In experiments on TaN (ε, hexagonal, P-62m), the band gap is 0 eV (a metal, no gap). SG4 gives theta-TaN in P-6m2 a theoretical band-gap energy of 0.00 eV.
DFT-HSE06 predicts that Ba4Ti3Se10 in I4/mmm has a theoretical band-gap energy of 0.00 eV.
DFT-HSE06 predicts that HgNi2AgSc4 in R-3m has a theoretical band-gap energy of 0.00 eV.
Measurements on BaS (phase not stated) at ambient pressure find a band gap of 3.81 eV (2 K, indirect, X-Γ). DFT-HSE06 gives BaS in Pm-3m (at 1.5 GPa) a theoretical band-gap energy of 2.42 eV.
HSE06+D3 gives C18H22P2O4 in P-1 a theoretical band-gap energy of 4.14 eV.
DFT (LDA) gives InBr2I in P6_3/mmc (lattice fixed to that of TlBr2I) a theoretical band-gap energy of 1.43 eV.
evGW@r2SCAN predicts that Rb4Mg2SnSi in Amm2 has a theoretical band-gap energy of 0.70 eV.
B3LYP gives C2H4S2 in Pna2_1 (+0.75% shear deformation between [010] and [100]) (remark: doubtful: the cell may not be fully relaxed) a theoretical band-gap energy of 3.53 eV.
HLE17 gives thiourea (CH4N2S) phase VI a theoretical band-gap energy of 3.86 eV.
DFT-HSE06 predicts that MnCa2O3 in Immm (+3.6% axial strain along [010] at fixed cross-section) has a theoretical band-gap energy of 3.92 eV.
DFT-r2SCAN gives Ga2BaSe4 in Cccm (biaxial ε_∥ = +0.75%, (010) plane) a theoretical band-gap energy of 2.24 eV.
DFT-PBEsol gives HgGeZn2Te4 in C2/m a theoretical band-gap energy of 0.00 eV.
DFT-HSE06 gives zeta-Mn2N (remark: doubtful: it relaxed to a cell whose proportions differ from the given one's by over 8%) a theoretical band-gap energy of 0.00 eV.
HSE12 gives Pb2Si2CGe3 in Cmm2 a theoretical band-gap energy of 0.00 eV.
GLLB-SC predicts that C10H14O4Pt in P-1 has a theoretical band-gap energy of 3.89 eV.
evGW@r2SCAN gives C4H9PO4Se in Pc a theoretical band-gap energy of 7.43 eV.
GW (G0W0@r2SCAN) gives Ta3NbO10 in Cm (-1.6% biaxial strain in the (001) plane) a theoretical band-gap energy of 3.77 eV.
DFT-HSE06 gives Pb5Ge6C in P3m1 (lattice fixed to that of Sn5Ge6C) a theoretical band-gap energy of 0.00 eV.
GW (G0W0@r2SCAN) gives In7Te10 in R32 (at 3 gigapascals) a theoretical band-gap energy of 1.74 eV.
DFT-HSE06 predicts that GeBi2S2Te2 in Pmm2 (at 1 gigapascals) (remark: doubtful: the gap is so narrow that the bands may be crossed or inverted) has a theoretical band-gap energy of 0.09 eV.
DFT-r2SCAN gives GaB4P5 in R3m (-1.5% biaxial strain in the (0001) plane) a theoretical band-gap energy of 0.00 eV.
HSE06+D3(BJ) predicts that CTe2 in Cmce (at 1.5 GPa) has a theoretical band-gap energy of 0.00 eV.
GW (G0W0@PBEsol) gives Ga3AlIn2Se6 in P-1 (P-1-type order, 40% pairs of dissimilar atoms) a theoretical band-gap energy of 1.52 eV.
GAM predicts that CoFe3Nb2 in P6_3/mmc has a theoretical band-gap energy of 0.00 eV.